Calculated properties

LDA run on TiMo3C2N2 in P-3m1, (11-20) surface, 7.1 Å film finished: surface energy σ = 3.5 J m⁻²
rev-vdW-DF2 run on ScAgGe (101̄0) surface in No. 189, d_slab = 9.8 Å finished: work function Φ = 4.5 eV